With r2SCAN+rVV10, we obtain for C17H12N2O4 (space group P-1) an average atomic basin volume of carbon from Bader analysis of 9.8 Å³, an average atomic basin volume of hydrogen from Bader analysis of 6.6 Å³, an average atomic basin volume of oxygen from Bader analysis of 16.1 Å³ and an average atomic basin volume of nitrogen from Bader analysis of 11.9 Å³.